Simulation summary

| Compound | Theory | Energy referenced to the starting point [eV] |
|---|---|---|
| (001) surface of Si after adding 1 O, 1 Si and 1 H (structure ID 57356f) | r2SCAN | -0.48 |